Computed values

Compound  Space group  Theory  Result
Mn3TiS6  R3  r2SCAN  average on-site harmonic force constant for manganese 107 N/m; average on-site harmonic force constant for titanium 107 N/m; average on-site harmonic force constant for sulfur 101 N/m
Rb2Sn2O3  R-3m  r2SCAN  average on-site harmonic force constant for rubidium 36 N/m; average on-site harmonic force constant for tin 245 N/m; average on-site harmonic force constant for oxygen 142 N/m
TiS  P63/mmc  r2SCAN  average on-site harmonic force constant for titanium 147 N/m; average on-site harmonic force constant for sulfur 181 N/m
ZnMnIrO6  P-31c  r2SCAN+U  average on-site harmonic force constant for zinc 92 N/m; average on-site harmonic force constant for manganese 417 N/m; average on-site harmonic force constant for iridium 728 N/m; average on-site harmonic force constant for oxygen 238 N/m
SrCrF5  C2/c  r2SCAN+U  average on-site harmonic force constant for strontium 139 N/m; average on-site harmonic force constant for chromium 449 N/m; average on-site harmonic force constant for fluorine 123 N/m
monoclinic wolframite-type CuWO4  P2/c  r2SCAN  average on-site harmonic force constant for copper 178 N/m; average on-site harmonic force constant for tungsten 705 N/m; average on-site harmonic force constant for oxygen 260 N/m
BaYAgTe2S  Cmcm  r2SCAN+rVV10  average on-site harmonic force constant for silver 57 N/m; average on-site harmonic force constant for barium 60 N/m; average on-site harmonic force constant for yttrium 91 N/m; average on-site harmonic force constant for tellurium 88 N/m; average on-site harmonic force constant for sulfur 87 N/m
TiP2S8  P-4n2  r2SCAN+rVV10  average on-site harmonic force constant for titanium 209 N/m; average on-site harmonic force constant for phosphorus 368 N/m; average on-site harmonic force constant for sulfur 166 N/m
TlGdSe2  R-3m  r2SCAN+rVV10  average on-site harmonic force constant for thallium 26 N/m; average on-site harmonic force constant for gadolinium 115 N/m; average on-site harmonic force constant for selenium 79 N/m
Y2S3  Pnma  r2SCAN  average on-site harmonic force constant for yttrium 130 N/m; average on-site harmonic force constant for sulfur 113 N/m
CsGdMnSe3  Cmcm  r2SCAN+rVV10  average on-site harmonic force constant for cesium 27 N/m; average on-site harmonic force constant for gadolinium 120 N/m; average on-site harmonic force constant for manganese 113 N/m; average on-site harmonic force constant for selenium 95 N/m
Gd5Lu3O12  I212121  r2SCAN  average on-site harmonic force constant for gadolinium 249 N/m; average on-site harmonic force constant for lutetium 228 N/m; average on-site harmonic force constant for oxygen 160 N/m
CuRhAsO6  P-31c  r2SCAN  average on-site harmonic force constant for copper 127 N/m; average on-site harmonic force constant for rhodium 616 N/m; average on-site harmonic force constant for arsenic 382 N/m; average on-site harmonic force constant for oxygen 229 N/m
Mn2CoGe  Imm2  r2SCAN  average on-site harmonic force constant for manganese 129 N/m; average on-site harmonic force constant for cobalt 109 N/m; average on-site harmonic force constant for germanium 125 N/m
calcite-type InBO3  -  r2SCAN  average on-site harmonic force constant for indium 262 N/m; average on-site harmonic force constant for boron 621 N/m; average on-site harmonic force constant for oxygen 337 N/m
α-Bi2O3  -  r2SCAN  average on-site harmonic force constant for bismuth 211 N/m; average on-site harmonic force constant for oxygen 128 N/m